First-principles data

Formula; Space group; Theory; Energy of mixing from Ge4Si and Ge4Sn in the C2/m structure [meV/atom]
Ge8SnSi; No. 8; r2SCAN meta-GGA; 8.622